A complex of a silicon-on-gallium substitution and hydrogen at an interstitial site (Si(Ga)–H(i)) in zinc blende GaP (space group F-43m) (charge +1, spin 1/2, about C3v symmetry, nucleus: P with 1 Si at 2.24 Å and 3 Ga at 2.38 to 2.41 Å, 4.31 Å from the atom with the most spin, mean of 3 alike) was studied in HSE06 hybrid DFT (remark: this charge is never the stable one; the isotropic part lacks core polarization), where its A_iso(³¹P) equals 7.90 MHz and its ³¹P anisotropic hyperfine coupling constant b (A∥ = a + 2b) equals 7.27 MHz.